Simulation summary

We ran r²SCAN on Se substituting for S in TaNbS8 [P422] (6.25% Se) and found that its density of states N(E) averaged over approximately EF ± 0.4 eV is 0.219 states/eV per atom.

We ran r²SCAN on Hf5N5SO [Cm, no. 8] and found that its volume is 13 Å^3/atom.

We ran PBE+D3(BJ) on the neutral point defect Va_Pt (site 2 of 3) in Pt3SSe5 [P3m1, no. 156] (supercell of 36 atoms) and found that its density of states N(E) averaged over approximately EF ± 0.4 eV is 0.333 states/eV per atom.

We ran MACE-MPA-0 (machine-learned potential) on SnMnCu2 [Cmcm, no. 63] and found that its ΔHf is 0.0 eV/atom.

We ran HSE06 on spinel trihafnium tetranitride and found that its computed largest energy gap near the Fermi level is 1.904 eV and its computed HOMO-LUMO gap is 1.904 eV. Measurements on Hf3N4 (cubic (c-Hf3N4), I-43d) find a band gap of 1.8 eV.

When the WTa(010) surface [Cmme, no. 67] (4.6 Å slab) is calculated with PBEsol, the work function is 4.7 eV.

We ran PBEsol on the point defect In_Al in AlTaTiC [P-3m1, no. 164] (site fraction 1/8) and found that its substitutional energy is 0.3 eV.

When a 2D form of Bi3SbS2Te4 is calculated with LAK (remark: doubtful), the E_vac − E_VBM is 5.3 eV.

When the (11-20) surface of LiInTe2 [P3m1] (6.8 Å film) is calculated with PBEsol, the E_vac − E_VBM is 5.4 eV.

We ran PET-OMAD-S (machine-learned potential) on a neutral B interstitial in Nb2SSe3 [P3m1] (24-atom cell, from the pure elements) (remark: doubtful: it includes the strain energy of another functional's geometry) and found that its ΔEf is 0.5 eV.

When a neutral S vacancy in Mo2STe3 [P3m1] (24-atom cell) is calculated with LDA, the maximum local spin moment is 0.001 μB.

When the InCuBaH6(110) surface [F-43m, no. 216] (10.8 Å slab) is calculated with PBE (remark: doubtful: it includes the strain energy of another functional's geometry), the surface energy is 0.5 J/m².

We ran SevenNet-l3i5 (machine-learned potential) on IrBa2O4 [I4/mmm, no. 139] and found that its ΔHf is -1.9 eV/atom.

When B2 CoHf is calculated with PBEsol (remark: not the ground state), the Fermi velocity averaged over the Fermi surface is 3.639 10⁵ m/s.

When GaAlAsSb [Pm] is calculated with PBEsol, the lattice constant a is 7.236 angstrom, the b is 4.179 angstrom and the unit cell dimension c is 7.249 angstrom.

When the Heusler SnMnNi2(110) surface [Fm-3m, no. 225] (4.3 Å slab) is calculated with LDA, the work function is 4.5 eV.

When a thin (010)-oriented layer of NiZr (~15 Å thick, outermost Zr replaced by Hf) is calculated with PBE, the work function is 3.9 eV.

We ran HSE06@PBE on Zn2CdMgO4 [Cm, no. 8] and found that its computed bandgap is 2.5 eV.

We ran AM05 on δ-titanium(II) hydride and found that its density of states N(E) averaged over approximately EF ± 0.2 eV is 0.569 states/eV per atom and its Fermi velocity averaged over the Fermi surface is 1.944 10⁵ m/s.

When the neutral point defect Va_Cd in ZnCdO2 [P4/mmm, no. 123] (supercell of 32 atoms) is calculated with PBEsol (remark: doubtful), the density of states N(E) averaged over approximately EF ± 0.4 eV is 0.259 states/eV per atom.

We ran LDA on LaSi2 [Fddd] and found that its density of states N(E) averaged over approximately EF ± 0.4 eV is 0.527 states/eV per atom.

When the PdPtSi(010) surface [C2/m, no. 12] (7.9 Å slab) is calculated with PBEsol, the work function is 5.1 eV.

When a 2D form of Sn2Ge2SSe3 [Pm, no. 6] (1 ML) is calculated with HSE06@PBE, the computed bandgap is 1.2 eV.

We ran PBE+D3(BJ) on a 2D form of Pt2Sn2S7Se [Cm, no. 8] (number of layers: 2) and found that its cleaving energy is 0.4 J/m².

We ran revTPSS on the neutral point defect H_i in 2H-carborundum (supercell of 48 atoms) and found that its computed largest energy gap near the Fermi level is 1.147 eV and its computed HOMO-LUMO gap is 0.515 eV. As measured, undoped SiC (2H, P63mc) has a band gap of 3.3 eV (298 K, indirect, approximate).

We ran PBEsol on the point defect W_Ti (next to 6 N) in Ti2CN [R-3m, no. 166] (6.25% W substitution) and found that its density of states N(E) averaged over approximately EF ± 0.4 eV is 0.326 states/eV per atom.

We ran HSE06 on GaAl2Li3S6 [C2, no. 5] and found that its computed bandgap is 3.0 eV.

When a neutral Ta vacancy in a sheet of TaWSe4 (36-atom cell, from the pure elements) is calculated with PBE, the ΔEf is 5.2 eV.

When CuNiCoRu [I-4m2, no. 119] is calculated with SevenNet-0 (machine-learned potential), the elastic stiffness coefficient c44 is 57.33 GPa, the isotropic Poisson ratio (VRH) is 0.406, the polycrystalline longitudinal elastic wave velocity vl is 5.092 km s⁻¹, the polycrystalline transverse sound velocity is 2.027 km s⁻¹ and the ΘD (elastic) is 299.8 K.

When the point defect P_Se (site 2 of 2) in Al4TeSe2S [P3m1, no. 156] (site fraction 1/8) is calculated with PBE+D3(BJ) (remark: doubtful: the moment doesn't fit the electron count, so bands are partly filled on this k-mesh), the net spin magnetization integrated over the cell is 0.620 μB and the maximum local spin moment is 0.063 μB.

When BiSb3O4Br4 [I4mm] is calculated with SevenNet-l3i5+D3(BJ) (machine-learned potential), the volume is 20 Å^3/atom.

When a 2D form of gamma-gallium monoselenide (1 ML) is calculated with HSE06+D4, the CBM depth below vacuum is 3.4 eV. When GaSe (phase not stated) is measured, the electron affinity is 3.35 eV.